Relaxed structures from a DFT study of perovskite BaZrO3 with 1 C for Zr in 8 formula units; stress-free

They can include metastable forms, forms that only their symmetry keeps from distorting, and reference structures, such as a clean host or a free molecule. Many lattices were held, and may come from another functional. Learned potentials proposed many of the starting structures, and made any amorphous part.

A crystal, started in the perovskite structure (Ba8Zr7CO24), relaxed in PBEsol with the lattice free:
{"group": "Cm", "cell": {"a": 11.896, "b": 11.753, "c": 8.345, "beta": 90.89}, "sites": [["Ba", "2a", 0.0042, 0.5, 0.5017], ["Ba", "2a", 0.4806, 0, 0.0208], ["Ba", "2a", 0.4855, 0.5, 0.5127], ["Ba", "2a", 0.4925, 0.5, 0.9895], ["Ba", "4b", 0.2521, 0.2482, 0.0042], ["Ba", "4b", 0.2538, 0.26, 0.5108], ["C", "2a", 0.1796, 0.5, 0.8358], ["O", "2a", 0.2299, 0, 0.5013], ["O", "2a", 0.2396, 0.5, 0.479], ["O", "2a", 0.2478, 0.5, 0.9586], ["O", "2a", 0.2591, 0, 0.0002], ["O", "4b", 0.0248, 0.262, 0.4993], ["O", "4b", 0.1244, 0.1262, 0.2314], ["O", "4b", 0.126, 0.3753, 0.2213], ["O", "4b", 0.1373, 0.1369, 0.7622], ["O", "4b", 0.1399, 0.4045, 0.7814], ["O", "4b", 0.3744, 0.1246, 0.263], ["O", "4b", 0.3765, 0.3754, 0.2423], ["O", "4b", 0.3829, 0.1183, 0.7338], ["O", "4b", 0.3908, 0.3667, 0.73], ["O", "4b", 0.4918, 0.2422, 0.9983], ["Zr", "2a", 0.2442, 0, 0.2573], ["Zr", "2a", 0.2475, 0.5, 0.2526], ["Zr", "2a", 0.2513, 0, 0.7485], ["Zr", "4b", 0.0023, 0.2503, 0.2501], ["Zr", "4b", 0.4993, 0.2497, 0.7514]]}

A crystal, started in the perovskite structure (Ba8Zr7CO24), relaxed in r2SCAN+rVV10 with the lattice free:
{"group": "R3m", "cell": {"a": 11.797, "c": 14.67}, "sites": [["Ba", "3a", 0, 0, 0.4791], ["Ba", "3a", 0, 0, 0.984], ["Ba", "9b", 0.0005, 0.5002, 0.9992], ["Ba", "9b", 0.0135, 0.5068, 0.4969], ["C", "3a", 0, 0, 0.6736], ["O", "9b", 0.0632, 0.1264, 0.6692], ["O", "9b", 0.0839, 0.1677, 0.1646], ["O", "9b", 0.1672, 0.0836, 0.3308], ["O", "9b", 0.1784, 0.0892, 0.8425], ["O", "18c", 0.0765, 0.4024, 0.6732], ["O", "18c", 0.0923, 0.4217, 0.1706], ["Zr", "3a", 0, 0, 0.2425], ["Zr", "9b", 0.0002, 0.5001, 0.7499], ["Zr", "9b", 0.1667, 0.3334, 0.5801]]}

A crystal, started in the perovskite structure (Ba8Zr7CO24), relaxed in LDA with the lattice free:
{"group": "Cm", "cell": {"a": 11.797, "b": 11.654, "c": 8.267, "beta": 90.81}, "sites": [["Ba", "2a", 0.0055, 0.5, 0.5013], ["Ba", "2a", 0.4812, 0, 0.0209], ["Ba", "2a", 0.4848, 0.5, 0.5136], ["Ba", "2a", 0.4923, 0.5, 0.9891], ["Ba", "4b", 0.2527, 0.2487, 0.0038], ["Ba", "4b", 0.2543, 0.2604, 0.5117], ["C", "2a", 0.18, 0.5, 0.8348], ["O", "2a", 0.2246, 0, 0.5015], ["O", "2a", 0.2396, 0.5, 0.4802], ["O", "2a", 0.2479, 0.5, 0.9585], ["O", "2a", 0.2609, 0, 0.0003], ["O", "4b", 0.0262, 0.261, 0.4997], ["O", "4b", 0.1241, 0.1262, 0.2271], ["O", "4b", 0.1261, 0.3755, 0.2209], ["O", "4b", 0.1374, 0.1374, 0.7648], ["O", "4b", 0.1399, 0.4043, 0.7804], ["O", "4b", 0.3742, 0.1245, 0.2662], ["O", "4b", 0.3766, 0.3755, 0.242], ["O", "4b", 0.3829, 0.118, 0.7303], ["O", "4b", 0.3902, 0.3667, 0.7318], ["O", "4b", 0.4901, 0.2395, 0.9985], ["Zr", "2a", 0.244, 0, 0.2575], ["Zr", "2a", 0.2479, 0.5, 0.2519], ["Zr", "2a", 0.2511, 0, 0.7483], ["Zr", "4b", 0.0024, 0.2503, 0.2504], ["Zr", "4b", 0.4999, 0.249, 0.7518]]}
